DFT results

Within ωB97X-D3(BJ), the SiH2I2 + (CH3)3CNH2 → SiH2INHC(CH3)3 + HI TS (protolysis, gas phase) (on the singlet potential energy surface) is found to have a r_H–I (forming bond) of 1.77 Å and a Mayer bond order of the incipient H···I bond of 0.77.